Calculated properties

| compound | symmetry | system | theory | remark | result |
|---|---|---|---|---|---|
| α-quartz SiO2 | P3221 | Sn on Si's site next to interstitial H, charge +1, C1 symmetry, local vibrational mode: the highest of 2, mainly a stretch of O-H | r²SCAN | rough, as the stretch pulls hard on its neighbours | H→D isotope shift of the defect's harmonic vibrational frequency -899.0 cm⁻¹; H/D wavenumber ratio in the harmonic approximation on deuteration of the defect 1.372; harmonic isotopic shift on replacing ¹⁶O with ¹⁸O at a site 0.99 Å from the defect's H -11.1 cm⁻¹ |
| LiRh2Ge | Fm-3m | r2SCAN structure | HSE06 | - | mean Fermi velocity v_F 10.5 ×10⁵ m/s |
| Ga DB backed by three N atoms near the interface of Si3N4 with the polar faces of GaN | - | 0.6 Å into the GaN from interface 1, the Ga face, (0001), of GaN against Si3N4, total charge 0, reaction: Ga-H + HF → Ga-F + H2 | r²SCAN | one path at one site in one model; a doubtful saddle; no saddle lies above both ends; only H's modes are counted; not checked against measurements | ZPE correction to the forward barrier (H) 0.000 eV; zero-point energy contribution to the forward reaction barrier for deuterium 0.000 eV; ZPE correction to the reverse activation energy (H) -0.020 eV; zero-point vibrational energy correction to the reverse activation barrier, deuterium isotope -0.014 eV; ZPE correction to ΔE_rxn with ordinary hydrogen (protium) 0.020 eV; ZPE(final state) − ZPE(initial state), D isotope 0.014 eV |
| ZnF2(110) with one added ZnF2 unit | - | reaction Zn* + F* + HCl(g) → ZnCl* + HF(g) at the added Zn atom (originally bonded to 5 F), 1.65 nm² cell | rev-vdW-DF2//r2SCAN+rVV10 | not checked against measurements | energy change on ligand uptake -0.43 eV |
| amorphous In-Ga-Zn oxide (In:Ga:Zn = 10:1:1) | - | O atom (bonded to 4 In; 3.24 Å from the defect) at an O vacancy holding one H (charge -1; as H on metal; the missing O was bonded to 4 In; nearest metals In at 2.2 Å, In at 2.2 Å, In at 2.2 Å, In at 2.3 Å and In at 3.6 Å) | HSE06 on r2SCAN geometries | such values missed their lab check; a learned potential made the glass; it may ionize in a larger cell; metals trap two of the electrons, and in HSE06 such forms are almost never as stable as charge +1 | NQCC C_Q for ¹⁷O 0.58 MHz |
| rutile TiO2 with 2 Al for Ti and 1 O vacancy in 8 formula units | - | lowest arrangement found, (101) film at 0% biaxial strain, space group Cm | r2SCAN+rVV10 | not checked against measurements | effective co-ordination number of titanium 5.4; largest Ti displacement magnitude u_max from ideal positions 0.44 Å; largest O displacement magnitude u_max from ideal positions 0.28 Å |
| fourth transition state in the aqueous cleavage of the Ge-O bond of Ge(OH)3-OGe(OH)3 (a cluster model of GeO2) by acid hydrolysis with H3O⁺ | - | 3 further explicit waters, etchant at 1 mol/L, associative path; at this point: Ge-O breaks | ωB97M-V/SMD//B3LYP-D4 | - | Ge(central)–O(leaving) Wiberg index 0.19; IAO charge on the central Ge atom 1.77 e; IAO charge q(O) of the leaving atom -0.82 e |
| V_N near the Si3N4/Al0.25Ga0.75N interface on the polar faces of Al0.25Ga0.75N | - | 3.7 Å into the amorphous Si3N4 from interface 2, the N face, (000-1), of Al0.25Ga0.75N against Si3N4, at a site bonded to 3 Si | r²SCAN | one site in one model; a metastable level in HSE06; the glass itself may hold the carrier; includes a wider rearrangement of the stack; the defect moves or rebonds away from this site; not converged with the cell's size; the same calculation in HSE06 missed its lab check | thermodynamic charge transition level ε(+3/+2) referenced to the Al0.25Ga0.75N valence band maximum 2.16 eV |
| monoclinic HfO2 | P21/c | S on O's site next to a vacancy of O, in the lowest form on its migration path | GGA-PBEsol | a rival form or path lies close; not checked against measurements | V_rel (q = +2, E_F = VBM) 7.5 Å3; Ω_rel for q = +2 with E_F at the conduction-band minimum 10.5 Å3 |
| Ca single atom + 21.8° 5/7 tilt GB (B-B bonds) in free-standing h-BN monolayer | - | where it lands from below | r2SCAN+rVV10 | - | QTAIM charge of Ca 0.85 e; local magnetic moment on the Ca atom from Hirshfeld partitioning 0.51 μ_B; M_tot 0 μ_B; minimum Ca–B distance 2.50 Å |
| aqueous half-reaction [Pt(OH)3(H2O)3]⁺ + 2 H⁺ + 2 e⁻ ⇌ [Pt(OH)(H2O)3]⁺ + 2 H2O | - | - | ωB97M-V/SMD//B3LYP-D4 with no outer waters | this method missed its lab check; the method's mean absolute error on like measurements is 0.49 V | standard electrode potential relative to the standard hydrogen electrode (SHE) 1.08 V |
| the reaction cyclo[CH2CH2CH2CHCH]* → cyclo[CH2CH2CHCHCH]* + H* on Si-terminated IrSi(011) (axes b < a < c) | - | - | r2SCAN+rVV10//rev-vdW-DF2 | not checked against measurements | reaction energy for separately adsorbed reactants and products -0.50 eV |
| magnesium- and tungsten-codoped wurtzite GaN, with 25% and 8.33% of cation sites occupied, respectively | - | stress-free, one quasi-random Ga32Mg12W4N48 cell | HSE06 | this method missed its lab check | calculated band gap (counting any defect levels) 1.75 eV |
| gas-phase dissociative electron attachment e⁻ + GaMe2(iBu) → GaMe2 + iBu⁻ | - | - | PBE0-D3(BJ)//ωB97X-D3(BJ) | not checked against measurements | thermochemical onset at 0 K 3.04 eV |
| H3PO4-assisted hydrolysis of the Si–Ge bond in the SiGe cluster model SiH2(GeH3)-GeH3 in aqueous solution | - | 3 further explicit waters, etchant at 1 mol/L, an alternative to the lowest path found, direct path with no adduct | ωB97M-V/C-PCM//B3LYP-D4 | this method missed its lab check; ωB97M-V's barriers for Ge and SiGe are far above those from measured etch rates | overall free-energy barrier ΔG‡ (25 °C, largest climb from the reactants or any earlier minimum) 156.2 kJ/mol |
| the gas-phase dissociation HfCl(NH2)2 → Hf(NH2)2 + Cl | - | - | PBE0-D3(BJ)//ωB97X-D3(BJ) | not checked against measurements; the spin-orbit correction may lower a closed shell slightly too much | bond dissociation energy (BDE) at 0 K 5.33 eV |
| amorphous Ga2O3 (a-Ga2O3) | - | O atom (bonded to 3 Ga; 3.55 Å from the defect) at interstitial H (charge -1; as H on metal; nearest metals Ga at 1.6 Å, Ga at 2.3 Å, Ga at 2.6 Å, Ga at 2.7 Å and Ga at 3.1 Å) | r²SCAN | such values missed their lab check; a learned potential made the glass; usually not the lowest form at this charge; includes a lasting rearrangement of the glass | NQCC C_Q for ¹⁷O 6.42 MHz; η_Q 0.09 |
| AlN | P63mc | cleavage on the (01-12) plane, wurtzite structure, a corrugated cut whose sides interlock by 0.61 Å, with N outermost on both sides | r²SCAN | not checked against measurements; this cut was chosen for its relaxed work, and a flat one may break fewer bonds | ideal cleavage strength (rigid separation) 61.3 GPa; separation δ at maximum traction 0.66 Å |
| c-CH2CH2CH2CH2CH2CH2CH2CH2/Rh(111) | - | - | r2SCAN+rVV10//rev-vdW-DF2 | the same calculation in rev-vdW-DF2 missed its lab check on binding energies; the slab's lower magnetic state isn't used | free energy of adsorption with harmonic vibrational contributions at 200 °C and 10 Pa 0.06 eV; free energy of adsorption with harmonic vibrational contributions at 300 °C and 10 Pa 0.31 eV; free energy of adsorption with harmonic vibrational contributions at 400 °C and 10 Pa 0.56 eV |
| aqueous-phase hydrolysis of the B-O linkage by H3O⁺ in the B(OH)2-OB(OH)2 cluster representing B2O3 | - | 3 further explicit waters, etchant at 1 mol/L, associative path | r2SCAN-D4/SMD//B3LYP-D4 | this method missed its lab check; probably too high, as the hydronium must stay beside the bond | G(reactant complex) − G(separated reactants) at 25 °C 23.0 kJ/mol; Gibbs free energy of the first transition state (B-O bond formation) relative to the separated reactants at 25 °C 58.4 kJ/mol; G(first intermediate, adduct) − G(separated reactants) at 25 °C 49.1 kJ/mol; ΔG‡(TS2, H transfer) measured from the separated reactants at 25 °C 52.0 kJ/mol; G(INT2, adduct) − G(separated reactants) at 25 °C 54.3 kJ/mol; Gibbs energy of the third activated complex (breaking of the B-O bond and transfer of H) minus that of the separated reactants at 25 °C 58.1 kJ/mol |
| H2O + Ge(OH)3(OSiH3) reaction yielding SiH3(OH) + Ge(OH)4 in water | - | undissociated molecules at 1 mol/L in pure water, no explicit solvent | r2SCAN-D4/SMD//B3LYP-D4 | checked against only a few measurements | Gibbs free energy of reaction at 25 °C -0.8 kJ/mol |
| SiHMe3 adsorbed on a free monolayer of MoS2 | - | coverage 0.72 per nm², intact | r2SCAN+rVV10 | - | adsorbate charge state from Bader charge analysis (net charge, electron gain negative) 0.00 e; vacuum level shift upon adsorption 0.12 eV |
| K | Im-3m, #229 | r2SCAN structure | HSE06 + Boltzmann transport with a constant mean free path | the same calculation in r2SCAN missed its lab check | apparent carrier conc. n_Hall at 295 K (from magnitude of avg. R_H) 1.31 ×10²² cm⁻³; Hall-effect mobility at 295 K per nm of carrier mean free path 2.09 cm² V⁻¹ s⁻¹ |
| clean Ir(111) surface | - | O atom (in C4O4W; bonded to C; O-C 1.15 Å; one of 3 alike) of reacted W(CO)6 (split into C4O4W (on Ir) and 2 × CO (on Ir)), coverage 0.98 per nm² | RPBE ΔSCF on r2SCAN+rVV10 geometries | its lab check passed, but had no case like this; other products may be lower | O 1s XPS peak position on a Fermi-referenced binding-energy scale calibrated with one measured line 531.67 eV |